With HSE06 hybrid DFT, we obtain for a Va_O-La_Al pair in corundum (alumina) (charge +1, spin 1/2, about C1 symmetry, nucleus: Al with 5 O at 1.78 to 2.00 Å, 2.94 Å from the atom with the most spin) (remark: the isotropic part lacks core polarization) a principal ²⁷Al hyperfine coupling of smallest magnitude of 73.0 MHz, a principal ²⁷Al hyperfine coupling of second-largest magnitude of 73.2 MHz and a principal ²⁷Al hyperfine coupling of largest magnitude of 105 MHz.
With HSE06 hybrid DFT, we obtain for a Ti_Al-C_N pair in wurtzite aluminum nitride (charge -1, spin 1/2, about Cs symmetry, nucleus: Al with 3 N at 1.91 to 1.92 Å and 1 C at 1.92 Å, 3.0 Å from the atom with the most spin) (remark: the isotropic part lacks core polarization) a principal ²⁷Al hyperfine coupling of smallest magnitude of -3.29 MHz, a principal ²⁷Al hyperfine coupling of second-largest magnitude of -4.70 MHz and a principal ²⁷Al hyperfine coupling of largest magnitude of -5.68 MHz.